When the etch step *MoCl + *Cl → MoCl2(g) (the Mo is an adatom, and takes Cl from the terrace) on Mo(110) with 3.6 Cl per nm² on its terrace (1.12 nm² cell) is calculated with r2SCAN+rVV10, the atomic charge of the reacting Mo atom at the transition state from Bader analysis is 0.32 e and the atomic charge of the reacting Cl atom at the transition state from Bader analysis is -0.66 e.